Simulation summary

Crystal; Space group; Theory; E_form [eV per atom]
monoclinic Ca₃SeO₆; P2₁/c; r2SCAN; -2.37
tetragonal HfVGa; I4/mmm; r2SCAN; -0.42
monoclinic La₂Pt₂Zn₃; C2/m; r2SCAN; -0.82
orthorhombic ZrSnTe₃; Pnma; r²SCAN+rVV10; -0.72
orthorhombic Hf₂Au₂Al; Cmmm; r2SCAN; -0.50
tetragonal Nb₂WRh; P4/mmm; r2SCAN; -0.22
BiCrSbO6; P42nm; r²SCAN+U; -1.65
Y3MgPd3; Cmcm; r2SCAN; -0.78
orthorhombic SrIn₄; Cmcm; r2SCAN; -0.33
ScV4Mn5; P4/mmm; r2SCAN; -0.17
FeCo7; Pmmm; r2SCAN; 0.00
Zr3TiPd2; P4mm; r2SCAN; -0.46